DFT results

We ran HSE06 on AgIn$_2$Ni (space group P2$_1$/m) and found that its formation energy from the elements is -0.03 eV per atom. We ran PBEsol on Hg$_2$Pb$_2$SSe$_3$ (space group P3m1) and found that its formation energy from the elements is -0.26 eV per atom. When eta-AuSn$_4$ (space group Ccce) (started as Aea2) is calculated with PBEsol, the formation energy from the elements is -0.13 eV per atom. In experiments on AuSn4 (η, Aea2), the formation enthalpy is -38.7 kJ/mol (273 K). We ran SevenNet-0 (machine-learned potential) on Al$_2$C$_5$CrMo$_2$ (space group R3m) and found that its formation energy from the elements is 0.13 eV per atom. When BiCsNa$_2$ (space group R$\bar{3}$m) is calculated with PBEsol, the formation energy from the elements is -0.37 eV per atom. When AlGaN$_2$ (space group P6$_3$mc) is calculated with HSE06+D3(BJ) (remark: doubtful: it includes the strain energy of another functional's geometry), the formation energy from the elements is -0.89 eV per atom. When La2Rh4FeBi3 (space group P-4m2) is calculated with PBEsol (remark: not the ground state), the formation energy from the elements is -0.41 eV per atom. We ran SevenNet-0 (machine-learned potential) on Au2AgCu2In (space group P3m1) and found that its formation energy from the elements is 0.02 eV per atom. When Pd5Ge (space group C2/m) is calculated with PBEsol, the formation energy from the elements is -0.33 eV per atom. We ran LDA on CoInTaTi (space group P4mm) (remark: doubtful) and found that its formation energy from the elements is -0.18 eV per atom. We ran r2SCAN on Lu4FeMg3 (space group P4/mmm) and found that its formation energy from the elements is 0.01 eV per atom. We ran r²SCAN+rVV10 on C$_2$Cu$_4$GeSc$_2$Si (space group Amm2) and found that its formation energy from the elements is -0.12 eV per atom. When IrCo (space group Pm-3m) is calculated with revTPSS (remark: not the ground state; doubtful: it includes the strain energy of another functional's geometry), the formation energy from the elements is 0.28 eV per atom. We ran r2SCAN on MnCr2SnO6 (space group R3) and found that its formation energy from the elements is -2.14 eV per atom. We ran r2SCAN on Se$_4$V$_2$Zr (space group Cm) and found that its formation energy from the elements is -1.27 eV per atom. We ran r2SCAN on KSnH (space group P21/m) and found that its formation energy from the elements is -0.27 eV per atom. We ran LDA on Cu$_3$Ta (space group P6$_3$/mmc) (remark: doubtful: it includes the strain energy of another functional's geometry) and found that its formation energy from the elements is 0.17 eV per atom. We ran MACE-MPA-0 (machine-learned potential) on tetragonal perovskite O$_3$SrZr and found that its formation energy from the elements is -3.39 eV per atom. When O3SrZr (Pnma) is measured, the formation enthalpy is -1767.3 kJ/mol (298 K). We ran mBEEF on AgAl$_3$Cu$_2$In (space group Amm2) (remark: doubtful: it includes the strain energy of another functional's geometry) and found that its formation energy from the elements is -0.01 eV per atom. When Mg$_6$S$_4$SeTe (space group Cm) is calculated with r2SCAN, the formation energy from the elements is -1.50 eV per atom. When 2H-NbSe$_2$ is calculated with LDA (remark: doubtful: a label or description may not fit the structure that was computed), the formation energy from the elements is -0.90 eV per atom. When Cs2CrF2I4 (space group I4/mmm) is calculated with PBEsol, the formation energy from the elements is -1.57 eV per atom. We ran HSE06 on TaCo2Cu (space group Fm-3m) and found that its formation energy from the elements is 0.18 eV per atom. When IrO$_4$Ti (space group Pmmm) is calculated with SevenNet-l3i5 (machine-learned potential), the formation energy from the elements is -1.86 eV per atom.